{"formula": "Cu4 Sn1 Zn8", "sg": "C2/m", "case": "substitutional Al impurity at the Zn site (14-fold site), 1 in 16", "xc": "PET-MAD-S 1.6 (machine-learned potential)", "substitution energy [eV]": -0.01}
{"formula": "C1 Ge2 La2 Ru2", "sg": "C2/m", "case": "substitutional S impurity at the C site, 1 in 4", "xc": "HSE", "substitution energy [eV]": -1.49}